Computed values

Fe on C's site in C (Fd-3m) (neutral, 1e20 defects/cm³) was studied in PBEsol (partly with r2SCAN force constants) + T-matrix and Boltzmann transport (remark: the same calculation in r2SCAN missed its lab check; from a small supercell, whose images affect the defect strongly), where its reduction of the lattice thermal conductivity at 300 K equals 73 % and its added thermal resistivity at 300 K equals 1.2 m K/kW.
Bi on C's site in 4H-SiC (P63mc) (4H polytype, hexagonal (h) C site, charge +1, no free-carrier scattering, 1e20 defects/cm³, averaged over directions) was studied in r2SCAN + T-matrix and Boltzmann transport (remark: this method missed its lab check on dopants that give free carriers; the defect's scattering is probably a little low), where its reduction of the lattice thermal conductivity at 300 K equals 72 % and its added thermal resistivity at 300 K equals 5.9 m K/kW.
Within r2SCAN + T-matrix and Boltzmann transport, substitutional Ca (CaSi) in diamond cubic silicon (Fd-3m) (charge +1, 1 unpaired electron, Ca relaxed off the site, no free-carrier scattering, 1e20 defects/cm³) (remark: this method missed its lab check on dopants that give free carriers; leaves out scattering by the defect's spin or reorientation; rough, as its spin state depends on the k-points; rough, as an atom is too loosely held to be harmonic; its structure depends on the supercell's size) is found to have a reduction of the lattice thermal conductivity at 300 K of 73 % and an added thermal resistivity at 300 K of 16 m K/kW.
Within r2SCAN + T-matrix and Boltzmann transport, substitutional Au (AuGe) in alpha-germanium (charge -1, no free-carrier scattering, 1e20 defects/cm³) (remark: this method missed its lab check on dopants that give free carriers; rough, as its electronic state depends on the k-points; sensitive to a small gap between the defect's levels) is found to have a reduction of the lattice thermal conductivity at 300 K of 65 % and an added thermal resistivity at 300 K of 31 m K/kW.
Interstitial Al in wurtzite GaN (P63mc) (charge +3, no free-carrier scattering, 1e20 defects/cm³, averaged over directions) was studied in PBEsol (partly with r2SCAN force constants) + T-matrix and Boltzmann transport (remark: the same calculation in r2SCAN missed its lab check on dopants that give free carriers; the defect's scattering is probably a little low), where its reduction of the lattice thermal conductivity at 300 K equals 68 % and its added thermal resistivity at 300 K equals 9.3 m K/kW.
Ba on the Al site (BaAl) in w-aluminum nitride (charge -1, no free-carrier scattering, 1e20 defects/cm³, averaged over directions) was studied in HSE06 (partly with r2SCAN force constants) + T-matrix and Boltzmann transport (remark: the same calculation in r2SCAN missed its lab check on dopants that give free carriers; the defect's scattering is probably a little low; from a small supercell, whose images affect the defect strongly), where its reduction of the lattice thermal conductivity at 300 K equals 71 % and its added thermal resistivity at 300 K equals 7.1 m K/kW.
Within r2SCAN + T-matrix and Boltzmann transport, S on O's site in alpha-Al2O3 (R-3c) (neutral, 1e20 defects/cm³, averaged over directions) (remark: this method missed its lab check) is found to have a reduction of the lattice thermal conductivity at 300 K of 15 % and an added thermal resistivity at 300 K of 4.5 m K/kW.
P on the Ga site (PGa) in ZB gallium arsenide (charge +2, no free-carrier scattering, 1e20 defects/cm³) was studied in PBEsol (partly with r2SCAN force constants) + T-matrix and Boltzmann transport (remark: the same calculation in r2SCAN missed its lab check on dopants that give free carriers; the defect's scattering is probably a little low), where its reduction of the lattice thermal conductivity at 300 K equals 21 % and its added thermal resistivity at 300 K equals 7.6 m K/kW.
H on the O site (HO) in bixbyite indium oxide (charge +1, no free-carrier scattering, 1e20 defects/cm³) was studied in PBEsol (partly with r2SCAN force constants) + T-matrix and Boltzmann transport (remark: the same calculation in r2SCAN missed its lab check on dopants that give free carriers; the defect's scattering is probably a little low; rough, as an atom is too loosely held to be harmonic), where its reduction of the lattice thermal conductivity at 300 K equals 23 % and its added thermal resistivity at 300 K equals 23 m K/kW.
H on As's site in cubic BAs (F-43m) (neutral, H relaxed off the site, 1e20 defects/cm³) was studied in r2SCAN + T-matrix and Boltzmann transport (remark: this method missed its lab check), where its reduction of the lattice thermal conductivity at 300 K equals 93 % and its added thermal resistivity at 300 K equals 9.2 m K/kW.
Within HSE06 (partly with r2SCAN force constants) + T-matrix and Boltzmann transport, P on the O site (PO) in B1 magnesium oxide (charge -1, no free-carrier scattering, 1e20 defects/cm³) (remark: the same calculation in r2SCAN missed its lab check on dopants that give free carriers; the defect's scattering is probably a little low) is found to have a reduction of the lattice thermal conductivity at 300 K of 29 % and an added thermal resistivity at 300 K of 7.3 m K/kW.
Within r2SCAN + T-matrix and Boltzmann transport, Zn on the Cd site (ZnCd) in zincblende cadmium telluride (F-43m) (neutral, 1e20 defects/cm³) (remark: this method missed its lab check; a lower structure may have been missed; this charge state may not be the stable one) is found to have a reduction of the lattice thermal conductivity at 300 K of 8.8 % and an added thermal resistivity at 300 K of 16 m K/kW.